formula & symmetry & case & theory & remark & result \\
\hline
Pd6GaAl5 & Immm & - & DFT (r2SCAN) & - & reflectance at 450 nm 29 %; reflectance at 550 nm 35 %; reflectance at 633 nm 87 %; reflectance at 650 nm 90 % \\
Nb6AlTe & Pm-3 & - & DFT (r2SCAN) & - & main component V$_{zz}$ of the EFG tensor at Nb -9.23 ×10²¹ V/m²; electric field gradient asymmetry η at the niobium nucleus 0.53; Nb quadrupolar coupling constant C$_{Q}$ (absolute value) 71.4 MHz; max. NQR freq. (Nb) 11.6 MHz; main component V$_{zz}$ of the EFG tensor at Al 0.00 ×10²¹ V/m²; main component V$_{zz}$ of the EFG tensor at Te 0.00 ×10²¹ V/m² \\
Al1 Fe2 Si1 & Pm$\bar{3}$m & - & DFT (r2SCAN) & metallic, and in good metals electrons carry most of the heat & B/G 1.67; v$_{l}$ 8.09 km s⁻¹; speed of sound (transverse waves) 4.67 km s⁻¹; v$_{m}$ 5.18 km s⁻¹; Debye temperature (Θ$_{D}$) 699 K; κ$_{min}$ 2.0 W/mK \\
HfAu3Al & Pm-3m & - & DFT (r2SCAN) & - & reflectance at 450 nm 37 %; reflectance at 550 nm 52 %; reflectance at 633 nm 63 %; reflectance at 650 nm 65 % \\
Ag2 Ge1 Mg1 S4 & I$\bar{4}$ & - & DFT (r2SCAN) & - & electron eff. mass (ab plane) 0.24 m₀; electron effective mass along c 0.24 m₀ \\
Ge1 Pt5 Sn1 & P4/mmm & - & DFT (r2SCAN) & - & minimum Pt–Ge interatomic distance 2.52 Å; minimum Pt–Sn interatomic distance 2.84 Å \\
Nb2 Ni1 V3 & P6$_{3}$/mmc & - & DFT (r2SCAN) & - & free-carrier plasma energy without interband screening 3.27 eV; lowest unscreened intraband plasma energy over electric-field directions 3.06 eV; lowest plasmon excitation energy 9.81 eV; solar absorptivity of the opaque material 37 %; luminous transmittance of a 10 nm thick film 14 %; width of the hyperbolic frequency range 0.00 eV \\
PbCdI2Br2 & C2/m & - & r2SCAN+rVV10 & - & calculated smallest same-k valence-to-conduction gap with SOC 2.66 eV \\
Ba2MnTe3 & Cmcm & - & r2SCAN+rVV10 & - & total magnetic moment per atom 0.00 μB/atom \\
Cl1 O3 Ra2 Y1 & P4/nmm & - & DFT (r2SCAN) & - & main component V$_{zz}$ of the EFG tensor at Y 11.6 ×10²¹ V/m²; electric field gradient asymmetry η at the yttrium nucleus 0.00; main component V$_{zz}$ of the EFG tensor at Cl 1.16 ×10²¹ V/m²; electric field gradient asymmetry η at the chlorine nucleus 0.00; Cl quadrupolar coupling constant C$_{Q}$ (absolute value) 2.29 MHz; max. NQR freq. (Cl) 1.14 MHz \\
Cs1 F8 I1 & P4/nmm & - & DFT (r2SCAN) & - & mean Cs Bader volume 34.6 Å^3; mean I Bader volume 7.5 Å^3; mean F Bader volume 14.5 Å^3 \\
Br6 H8 P2 Re1 & Fm$\bar{3}$m & - & hybrid DFT (HSE06) & - & calculated minimum vertical gap between the valence and conduction bands 2.91 eV \\
Au1 Bi1 S2 & P1 & - & r2SCAN shifted to the HSE06 gap with spin–orbit coupling & - & calculated absorption threshold measured from the band-gap energy 0.21 eV; lowest photon energy with direct absorption coefficient α$_{dir}$ ≥ 10 μm⁻¹ 1.78 eV; optical absorption coefficient for vertical transitions at a wavelength of 589 nm 27 per μm; ideal solar cell efficiency η (thickness L = 0.5 μm, direct absorption) 22.8 % \\
Dy1 Li2 Se4 Tm1 & P2/m & - & DFT (r2SCAN) & - & electron DOS mass m$_{de}$ 0.93 m₀; 300 K effective density of conduction-band states N$_{C}$ 2.3e+19 per cm³; splitting between the lowest and second-lowest conduction bands 0.02 eV; m$_{h}$ 0.77 m₀; hole density-of-states effective mass 2.2 m₀; N$_{V}$ (300 K) 8.2e+19 per cm³ \\
Zr3Zn4In2 & C2/m & - & DFT (r2SCAN) & - & optical absorption per unit volume of a small spherical particle in water between 400 and 700 nm 14 μm²/μm³; optical absorption per unit volume of a small spherical particle in water between 700 and 1350 nm 5.0 μm²/μm³ \\
CoFeO(BO3) warwickite & Pnma & - & r2SCAN+U shifted to the HSE06 gap & - & refractive index n$_{a}$ at 589 nm 2.17; refractive index along the b axis at 589 nm 2.11; c-axis refractive index at 589 nm 2.13 \\
Ir1 Mn1 Si1 & Pnma & - & DFT (r2SCAN) & - & Mn-site μ$_{spin}$ magnitude (incl. SOC) 3.83 Bohr magnetons \\
As2 Ba1 O7 Zn1 & P2$_{1}$/c & - & DFT (r2SCAN) & - & calculated minimum vertical gap between the valence and conduction bands 3.81 eV \\
Rb1 Sc1 Se2 & P6$_{3}$/mmc & - & r2SCAN+rVV10 shifted to the HSE06 gap & - & calculated absorption threshold measured from the band-gap energy 0.81 eV; lowest photon energy with direct absorption coefficient α$_{dir}$ ≥ 10 μm⁻¹ 3.17 eV; optical absorption coefficient for vertical transitions at a wavelength of 589 nm 0.00 per μm; ideal solar cell efficiency η (thickness L = 0.5 μm, direct absorption) 2.2 % \\
Ga1 Mn5 S8 & F$\bar{4}$3m & - & DFT (r2SCAN) & - & average Bader charge of Mn 1.31 e; average Bader charge of Ga 1.30 e; average Bader charge of S -0.98 e \\
Ru1 Si3 Y1 & I4mm & - & DFT (r2SCAN) & - & shear modulus of elasticity 57.9 GPa; modulus of elasticity 151 GPa; Poisson's ratio σ 0.31; theoretical density 5.37 g/cc; inverse volume compressibility 129 GPa; universal anisotropy index A^U 0.09 \\
Li2 Nb4 O13 Sr2 & I4/mmm & - & DFT (r2SCAN) & - & VB1–VB2 splitting 0.00 eV \\
Bi1 Fe4 Pd15 & P4/mmm & - & DFT (r2SCAN) & - & 3d-projected local density of states at the Fermi level per eV per iron atom 0.44; 4d-projected local density of states at the Fermi level per eV per palladium atom 0.33; 6s-projected local density of states at the Fermi level per eV per bismuth atom 0.018; 6p-projected local density of states at the Fermi level per eV per bismuth atom 0.40 \\
Ba3Ga2SnO8 & P-3m1 & 119Sn Mössbauer spectrum & DFT (r2SCAN) & - & δ$_{IS}$ (Sn, rel. to CaSnO$_{3}$ or SnO$_{2}$) 0.03 mm/s; QS(Sn) 0.10 mm/s; main component V$_{zz}$ of the EFG tensor at Sn -1.15 ×10²¹ V/m²; electric field gradient asymmetry η at the tin nucleus 0.00 \\